First-principles data

InGaZnO₄ (R3m) doped with titanium to 4.9×10²⁰ atoms/cm³ (4% of the zinc sites), gallium and zinc occupying different crystal layers, neutral dopant superlattice, r2SCAN cell parameters of the undoped host, SOC excluded by r²SCAN (remark: the same calculation in HSE06 missed its lab check) => Fermi level above the valence band edge 2.859 eV, rise of the absorption edge 1.116 eV, optical effective mass of the electrons 0.425 m_e, unscreened plasma energy 1.78 eV
InGaZnO₄ (R3m) doped with niobium to 7.7×10²⁰ atoms/cm³ (6.25% of the indium sites), Ga and Zn on distinct layers, neutral supercell dopants, host r2SCAN lattice constants, 3m site symmetry, SOC neglected by TASK on r2SCAN geometries (remark: the same calculation in HSE06 missed its lab check; another form is close in energy, and other methods may prefer it; the band is ill-defined, so it's taken as rigid; dopant states pin the Fermi level, so the carrier count is an estimate) => Fermi level above the valence band edge 3.534 eV, rise of the absorption edge 0.867 eV
heavily germanium-doped ZnO (P63mc, 2.78% of the zinc replaced, 1.2×10²¹ dopant atoms/cm³), non-SOC calculation, ordered array of charge-neutral dopants, undoped r2SCAN cell parameters, dopant point group 3m by r²SCAN (remark: the same calculation in HSE06 missed its lab check; another form is close in energy, and other methods may prefer it; the Fermi level is uncertain) => Fermi level above the valence band edge 2.718 eV, rise of the absorption edge 1.698 eV
ZnO (space group P6_3mc) doped with 8.8×10²⁰ cm⁻³ of Ge replacing 2.08% of the Zn atoms, non-SOC calculation, ordered array of charge-neutral dopants, undoped r2SCAN cell parameters, dopant point group 3m by r²SCAN (remark: the same calculation in HSE06 missed its lab check; the Fermi level is uncertain) => Fermi level above the valence band edge 2.573 eV, rise of the absorption edge 1.518 eV
InSb:Sn (F-43m, N_Sn = 9.0×10²⁰ cm⁻³, 6.25% of In sites), periodic dopant array, charge state q = 0, cell fixed to the undoped r2SCAN+rVV10 lattice, no SOC by HSE06 on r2SCAN geometries (remark: this method missed its lab check; the sampled k-points may miss some valleys) => Fermi level above the valence band edge 1.246 eV, rise of the absorption edge 1.028 eV
rutile GeO₂ (P42/mnm) with F/(F+O) = 1.04% (7.5×10²⁰ cm⁻³), periodic neutral impurities, r2SCAN lattice of the undoped host, spin-orbit coupling neglected by LAK on r2SCAN geometries (remark: the same calculation in HSE06 missed its lab check) => Fermi level above the valence band edge 3.689 eV, rise of the absorption edge 0.970 eV, optical effective mass of the electrons 0.417 m_e, unscreened plasma energy 1.57 eV
Br-doped wurtzite CdS (P6₃mc) with Br on 2.78% of the S sites (5.5×10²⁰ cm⁻³), periodic dopant array, charge state q = 0, cell fixed to the undoped r2SCAN+rVV10 lattice, no SOC by r²SCAN (remark: the same calculation in HSE06 missed its lab check) => Fermi level above the valence band edge 2.577 eV, rise of the absorption edge 1.062 eV, optical effective mass of the electrons 0.377 m_e, unscreened plasma energy 1.42 eV
heavily germanium-doped BP (F-43m, 2.7×10²¹ dopant atoms/cm³ on 6.25% of the boron sites), periodic neutral impurities, r2SCAN lattice of the undoped host, spin-orbit coupling neglected by r²SCAN (remark: the same calculation in HSE06 missed its lab check; the Fermi level is uncertain) => Fermi level above the valence band edge 1.712 eV
S-doped GaAlAs₂ (P-4m2, 3.12% of As sites substituted, 6.8×10²⁰ cm⁻³), neutral dopants arranged periodically in an ordered alloy, fixed undoped r2SCAN cell, without spin-orbit interaction by TASK on r2SCAN geometries (remark: the same calculation in HSE06 missed its lab check; the sampled k-points may miss some valleys) => Fermi level above the valence band edge 2.438 eV, optical effective mass of the electrons 0.350 m_e, unscreened plasma energy 1.64 eV
c-SrTiO₃:W (Pm-3m) with W_Ti on 12.5% of Ti sites, 2.1×10²¹ cm⁻³, periodic neutral impurities, r2SCAN lattice of the undoped host, spin-orbit coupling neglected by r²SCAN (remark: the same calculation in HSE06 missed its lab check; the Fermi level is uncertain) => Fermi level above the valence band edge 2.804 eV
ZnTe:Al (F-43m, N_Al = 2.8×10²⁰ cm⁻³, 1.56% of Zn sites), periodic dopant array, charge state q = 0, cell fixed to the undoped r2SCAN+rVV10 lattice, no SOC by TASK on r2SCAN geometries (remark: the same calculation in HSE06 missed its lab check; the sampled k-points may miss some valleys) => Fermi level above the valence band edge 2.992 eV, rise of the absorption edge 0.411 eV, optical effective mass of the electrons 0.257 m_e, unscreened plasma energy 1.22 eV
GaP:Sn (F-43m, N_Sn = 3.9×10²⁰ cm⁻³, 1.56% of Ga sites), periodic neutral impurities, r2SCAN lattice of the undoped host, spin-orbit coupling neglected by r²SCAN (remark: the same calculation in HSE06 missed its lab check; the sampled k-points may miss some valleys) => Fermi level above the valence band edge 1.958 eV, optical effective mass of the electrons 0.410 m_e, unscreened plasma energy 1.14 eV
GaAlAs2 (P-4m2) with Se on 6.25% of the As sites (1.4×10²¹ cm⁻³), ordered alloy, periodic array of neutral dopants, at the undoped r2SCAN lattice, no spin-orbit coupling by r²SCAN (remark: the same calculation in HSE06 missed its lab check; the sampled k-points may miss some valleys) => Fermi level above the valence band edge 1.997 eV, rise of the absorption edge 0.501 eV, optical effective mass of the electrons 0.376 m_e, unscreened plasma energy 2.24 eV
MgZnO2 (Pmc21) with Si on 6.25% of the Mg sites (1.3×10²¹ cm⁻³), ordered alloy, periodic array of neutral dopants, at the undoped r2SCAN lattice, no spin-orbit coupling by HSE06 on r2SCAN geometries (remark: this method missed its lab check) => Fermi level above the valence band edge 5.112 eV, rise of the absorption edge 1.297 eV, optical effective mass of the electrons 0.559 m_e, unscreened plasma energy 2.56 eV
Sb_Ti-doped cubic SrTiO₃ (Pm-3m) at 3.7% Ti-site occupancy (6.2×10^20 cm^-3), periodic neutral impurities, r2SCAN lattice of the undoped host, spin-orbit coupling neglected by r²SCAN (remark: the same calculation in HSE06 missed its lab check; forms that distort the whole host were lower) => Fermi level above the valence band edge 2.496 eV, optical effective mass of the electrons 0.729 m_e, unscreened plasma energy 1.08 eV
MgZnO2 (Pmc21) with Hf on 3.12% of the Mg sites (6.6×10²⁰ cm⁻³), ordered alloy, periodic array of neutral dopants, at the undoped r2SCAN lattice, no spin-orbit coupling by LAK on r2SCAN geometries (remark: the same calculation in HSE06 missed its lab check; the Fermi level is uncertain) => Fermi level above the valence band edge 3.866 eV, rise of the absorption edge 1.022 eV